Computed values

Ca2Cu3 [P-3m1] by DFT-HSE06 -> density of electronic states g(E) within roughly 0.2 eV on either side of the Fermi level 0.429 states/eV per atom
tetragonal In₃MgSr [I4̄m2] by WC -> density of electronic states g(E) within roughly 0.2 eV on either side of the Fermi level 0.263 states/eV per atom
hexagonal Rh₃ZrGe₂(101̄0) surface [P6₃/mmc], thickness t = 11.0 Å by DFT (LDA) -> density of electronic states g(E) within roughly 0.2 eV on either side of the Fermi level 0.472 states/eV per atom
orthorhombic Zn₂Ag₃Mg₃(100) surface [Immm], thickness t = 6.7 Å by DFT-r2SCAN -> density of electronic states g(E) within roughly 0.2 eV on either side of the Fermi level 0.305 states/eV per atom
monoclinic BiTeSe₄ [P2/m] by DFT-r2SCAN -> density of electronic states g(E) within roughly 0.2 eV on either side of the Fermi level 0.507 states/eV per atom
YSc4Hf [Amm2], (010) surface, 9.8 Å film by WC -> density of electronic states g(E) within roughly 0.2 eV on either side of the Fermi level 1.600 states/eV per atom
monoclinic VTiHfSe₆ [Cm] by HSE06+D3(BJ) -> density of electronic states g(E) within roughly 0.2 eV on either side of the Fermi level 0.213 states/eV per atom, spin polarization near E_F 21.98 %, max. atomic spin moment m_s 1.728 μB
Ga₂InNi₂, (101̄0)-oriented film, thickness: approx. 11 Å, indexing: ordered cell, substitution: Pb for outermost Ga by DFT-HSE06 -> density of electronic states g(E) within roughly 0.2 eV on either side of the Fermi level 0.403 states/eV per atom
cubic GaZnSc₂(110) surface [Fm3̄m], thickness t = 9.3 Å by DFT-r2SCAN -> density of electronic states g(E) within roughly 0.2 eV on either side of the Fermi level 0.812 states/eV per atom
tetragonal AlZn₂CaSi [I4̄m2] by DFT-r2SCAN -> density of electronic states g(E) within roughly 0.2 eV on either side of the Fermi level 0.176 states/eV per atom
orthorhombic Al₃Cu₇Ag₂(010) surface [Imm2], thickness t = 5.5 Å by r2SCAN+D3(BJ)-ATM -> density of electronic states g(E) within roughly 0.2 eV on either side of the Fermi level 0.355 states/eV per atom
hexagonal Al₃RhIr₂Hf₃(101̄0) surface [P6̄2m], thickness t = 6.2 Å by DFT-r2SCAN -> density of electronic states g(E) within roughly 0.2 eV on either side of the Fermi level 0.784 states/eV per atom
monoclinic Mo₂TiZr₃N₆(110) surface [C2/m], thickness t = 8.9 Å by DFT-HSE06 -> density of electronic states g(E) within roughly 0.2 eV on either side of the Fermi level 0.192 states/eV per atom
hexagonal NiTiSc(101̄0) surface [P6̄2m], thickness t = 3.6 Å by MS-B86bl -> density of electronic states g(E) within roughly 0.2 eV on either side of the Fermi level 0.963 states/eV per atom, spin polarization near E_F 10.37 %, max. atomic spin moment m_s 1.031 μB
rhombohedral Ni₆Fe [R3̄] by r2SCAN+rVV10 -> density of electronic states g(E) within roughly 0.2 eV on either side of the Fermi level 0.990 states/eV per atom, spin polarization near E_F -70.29 %, max. atomic spin moment m_s 3.131 μB
rhombohedral SnSb₃(0001) surface [R3̄m], thickness t = 11.0 Å by HISS+SOC (remark: doubtful) -> density of electronic states g(E) within roughly 0.2 eV on either side of the Fermi level 0.265 states/eV per atom
tetragonal CuLa₃(110) surface [P4/mmm], thickness t = 5.1 Å by optB88-vdW -> density of electronic states g(E) within roughly 0.2 eV on either side of the Fermi level 1.425 states/eV per atom
cubic Zn₂Ti₃N(001) surface [P4₁32], thickness t = 8.4 Å by HISS -> density of electronic states g(E) within roughly 0.2 eV on either side of the Fermi level 0.500 states/eV per atom
tetragonal Al₅Pd₄Mn(110) surface [P4/mmm], thickness t = 8.5 Å by DFT (LDA) -> density of electronic states g(E) within roughly 0.2 eV on either side of the Fermi level 0.480 states/eV per atom, spin polarization near E_F -17.92 %, max. atomic spin moment m_s 3.059 μB
Y2FeNiGe4 [Amm2], (010) surface, 10.2 Å film by DFT-HSE06 -> density of electronic states g(E) within roughly 0.2 eV on either side of the Fermi level 0.346 states/eV per atom, spin polarization near E_F 6.66 %, max. atomic spin moment m_s 3.243 μB
VGa3 [I4/mmm], (100) surface, 3.7 Å film by WC -> density of electronic states g(E) within roughly 0.2 eV on either side of the Fermi level 0.939 states/eV per atom, max. atomic spin moment m_s 1.971 μB
tetragonal NbScSi(100) surface [P4/nmm], thickness t = 7.7 Å by optB86b-vdW -> density of electronic states g(E) within roughly 0.2 eV on either side of the Fermi level 1.148 states/eV per atom
monoclinic Ga₄YMg₂(001) surface [C2/c], thickness t = 8.6 Å by DFT-r2SCAN -> density of electronic states g(E) within roughly 0.2 eV on either side of the Fermi level 0.488 states/eV per atom
tetragonal Sn₂In(001) surface [I4/mmm], thickness t = 14.7 Å by DFT-HSE06 (remark: doubtful) -> density of electronic states g(E) within roughly 0.2 eV on either side of the Fermi level 0.423 states/eV per atom